At the r²SCAN+rVV10 level, an Ag₂Ga₂Te₃Se(111̄) slab [C2] (terminated by GaTe over AgTe, from the bulk band edges) shows an ionization potential of 5.25 eV.
At the r2SCAN meta-GGA level, the (110) facet of LaPd₃S₄ (lanthanum palladium sulfide) [Pm3̄n] (terminated by half a layer of Pd over PdS₂) shows a work function of 5.31 eV.
At the HSE06 hybrid DFT level, the (10-11) surface of Rb4CaBr6 [R-3c] (ending in Br over half a plane of Rb and Rb, from the bulk band edges) shows an ionization potential of 6.55 eV.
At the r²SCAN+rVV10 with HSE06 band edges level, substitutional F on the Te site in tetradymite-type Sb₂Te₂Se (in the growth that favours it most) (remark: further charges may be stable) shows a formation energy E_f of the defect with charge +1 for a Fermi level at the top of the valence band of 0.89 eV and a formation energy E_f of the defect with charge -1 for a Fermi level at the top of the valence band of 1.50 eV.
At the r²SCAN with HSE06 band edges level, La₂OSeF₂ [R3̄m] (remark: only lower bounds) shows a depth of the n-type pinning level below E_C of 0.71 eV.
At the DD-RSH-CAM level, a Te-site vacancy in MgZnTe₂ (magnesium zinc telluride) [P4̄m2] (remark: further charges may be stable) shows a (+2/0) defect level above the top of the valence band of 1.51 eV, a (+2/0) defect level below the bottom of the conduction band of 1.61 eV, a (0/-2) defect level above the top of the valence band of 2.57 eV and a (0/-2) defect level below the bottom of the conduction band of 0.55 eV.
At the HSE06 hybrid DFT level, an orthorhombic bismuth(III) fluoride(010) slab (terminated by F over BiF, from the bulk band edges) shows an electron affinity of 3.13 eV.
According to r²SCAN with HSE06 band edges, a H interstitial in BaAl₄O₇ (barium aluminum oxide) [Pmn2₁] (in the growth that favours it most) (remark: further charges may be stable) has a defect formation energy E^f for a mid-gap Fermi level of 0.55 eV.